According to r2SCAN, orthorhombic Y6Mg5Sb (Cmmm) has a product of resistivity and electron mean free path along the least favourable axis of 39.0 ×10⁻¹⁶ Ω m².
At the r2SCAN level, hexagonal Hf3Zr3MnSb2 (P-62m) shows a product of resistivity and electron mean free path along the least favourable axis of 156 ×10⁻¹⁶ Ω m².